Computed values

r2SCAN meta-GGA run on monoclinic In12Ga2Sn5 in C2/m finished: (ρλ)_max (worst transport axis) = 20.9 ×10⁻¹⁶ Ω m²
r2SCAN meta-GGA run on hexagonal Hf2In in P6_3/mmc finished: (ρλ)_max (worst transport axis) = 18.6 ×10⁻¹⁶ Ω m²
r2SCAN meta-GGA run on orthorhombic Ca4Ga3Sn in Pmm2 finished: (ρλ)_max (worst transport axis) = 66.1 ×10⁻¹⁶ Ω m²
r2SCAN meta-GGA run on hexagonal Ti6Si2B in P-62m finished: (ρλ)_max (worst transport axis) = 44.1 ×10⁻¹⁶ Ω m²
r²SCAN+rVV10 run on Y6Ge2SbTe3 in C2/m finished: (ρλ)_max (worst transport axis) = 48.2 ×10⁻¹⁶ Ω m²
r2SCAN meta-GGA run on rhombohedral Sc4ZrAl2 in R-3m finished: (ρλ)_max (worst transport axis) = 35.8 ×10⁻¹⁶ Ω m²
r²SCAN+rVV10 run on monoclinic ordered La3IrSe0.5S1.5 in C2/m finished: (ρλ)_max (worst transport axis) = 46.4 ×10⁻¹⁶ Ω m²
r2SCAN meta-GGA run on tetragonal Zr4MnCu3 in P4/mmm finished: (ρλ)_max (worst transport axis) = 24.9 ×10⁻¹⁶ Ω m², spin polarization of the current = 43 %
r2SCAN meta-GGA run on tetragonal MoMnPd4 in P4/mmm finished: (ρλ)_max (worst transport axis) = 31.8 ×10⁻¹⁶ Ω m²
r2SCAN meta-GGA run on orthorhombic Y2ZnIn3 in Pmm2 finished: (ρλ)_max (worst transport axis) = 22.7 ×10⁻¹⁶ Ω m²
r2SCAN meta-GGA run on monoclinic Ce6Pa4O19 in Cm finished: (ρλ)_max (worst transport axis) = 788 ×10⁻¹⁶ Ω m², spin polarization of the current = 95 %
r2SCAN meta-GGA run on hexagonal La2ZnSi3 in P-6m2 finished: (ρλ)_max (worst transport axis) = 81.9 ×10⁻¹⁶ Ω m²
r2SCAN meta-GGA run on tetragonal ScCo2Ga in P4/mmm finished: (ρλ)_max (worst transport axis) = 287 ×10⁻¹⁶ Ω m²
r2SCAN meta-GGA run on orthorhombic Ca2Pt3Al9 in Cmcm finished: (ρλ)_max (worst transport axis) = 73.5 ×10⁻¹⁶ Ω m²
r2SCAN meta-GGA run on V2Pd8Sn in C2/m finished: (ρλ)_max (worst transport axis) = 24.9 ×10⁻¹⁶ Ω m²
r2SCAN meta-GGA run on rhombohedral Ca2Mg3Rh in R-3m finished: (ρλ)_max (worst transport axis) = 32.8 ×10⁻¹⁶ Ω m², spin polarization of the current = 76 %